We ran PET-OMat-S (machine-learned potential) on Ge4SeS3 in Pm (Pm order with 33% unlike pairs) (remark: doubtful: it includes the strain energy of another functional's geometry) and found that its energy relative to the Cm order is 0.441 meV/atom.